Computed values

Formula; Space group; System; Functional; Remark; Relaxed work of separation W_sep (both surfaces combined) [J/m2]
cubic copper; #225; cleavage along a (100) plane doped with P at Cu sites, 3.92 P per nm² or 1 per 4 primitive cells of the plane, neutral cell, cut between atomic planes 1.79 Å apart; r²SCAN+rVV10 on r²SCAN geometries; not checked against measurements; 3.51